Crystal, Case, Functional, Remark, Ground-state Bader charge of O [e]
"hydroxylated hexagonal La2O3(0001), with 10.0 OH per nm²", "surface O atom (bonded to 3 La, and to Zr of the adsorbate; 0.1 Å below the adsorbate-free surface's top heavy atom) beside the adsorbed product of the step O-H* + O-Zr(C5H5)(NMe2)2* → (O)2Zr(C5H5)(NMe2)* + HNMe2 (earlier: ZrCp(NMe2)3 binds at O-H and loses NMe2 as HNMe2), coverage 0.83 per nm²", r2SCAN on r2SCAN+rVV10 geometries, "one of several forms of this termination; the surface is metastable, as it has a lower form; the product may have lower forms", -1.29